DFT results

We ran LAK on Ca2TiPbO6 (calcium titanium lead oxide) (Fm-3m) and found that its harmonic average of the effective mass of holes over crystal directions is 1.226 m_0.

When ordered Sn0.25Ge0.75O2 (Cmmm) (ε_[010] = +1.2%, uniaxial) is calculated with PBE+D3, the harmonic average of the effective mass of holes over crystal directions is 1.395 m_0.

Measurements on SiC (6H, P63mc) find a hole mass of 1 m_e (p-type, Hall measurements). When 8H-carborundum is calculated with DFT-LDA, the harmonic average of the effective mass of holes over crystal directions is 0.635 m_0.

We ran GGA-PBEsol on Na2Mn2AsSb (P4mm) (+2.4% uniaxial strain along [110], other dimensions held) (remark: doubtful: the gap is so narrow that the bands may be inverted) and found that its harmonic average of the effective mass of holes over crystal directions is 0.442 m_0.